First-principles data

When ordered Si₀.₅Sn₀.₅ (space group P3̄m1) (uniaxial strain ε = -1% along [112̄0]) is calculated with GW (G₀W₀@r²SCAN) (remark: doubtful), the theoretical smallest direct gap is 0.772 eV. When WSSe (space group P-6m2) (+1% biaxial strain in the (0001) plane, other dimensions held) is calculated with r²SCAN+D3(BJ), the hole mass (harmonic mean over directions) is 0.683 m_e, the energy relative to the unstrained cell is 3.177 meV/atom and the mean in-plane stress, positive in tension is 2.700 GPa. We ran WC on wurtzite LiBr and found that its hole mass (harmonic mean over directions) is 1.051 m_e. We ran r2SCAN on Fe2Co4AlZn (space group P4/nmm) and found that its density of states within about 0.4 eV of the Fermi level is 0.607 states/eV per atom, its spin polarisation near the Fermi level is -41.09 % and its largest spin moment on one atom is 2.865 μB. We ran r²SCAN+D3(BJ) on XeF₄ (space group I4/m) (remark: without LO-TO splitting) and found that its top optical phonon is 534 cm-1. We ran r²SCAN+D3(BJ) on FeI₄ (space group I4̄2m) and found that its net moment is 0.80 μB/atom. When Pd5Zn4Al (space group P4/mmm) is calculated with PET-OMAD-S (machine-learned potential), the energy of formation is -0.65 eV/atom. We ran TASK on B4P3As (space group R3m) and found that its hole mass (harmonic mean over directions) is 0.228 m_e.